First-principles data

PET-OMAD-S (machine-learned potential) run on cubic antiperovskite PbSr₃O, (110)-plane biaxial strain: -2% finished: lowest ω_opt(Γ) (< 0 if imaginary) = 68.77 cm^-1
r²SCAN run on trigonal ordered Sc₀.₂₅Al₀.₇₅N (P3m1), (0001)-plane biaxial strain: -1% finished: lowest ω_opt(Γ) (< 0 if imaginary) = 113.0 cm^-1, direction-averaged lattice contribution to the thermal conductivity at room temperature = 102.0 W/m-K, κ_lat ⊥ c at room temperature = 131.2 W/m-K, c-axis lattice thermal conductivity at room temperature = 43.56 W/m-K, Tr(κ_L)/3 at room temperature with zero isotopic mass variance = 102.1 W/m-K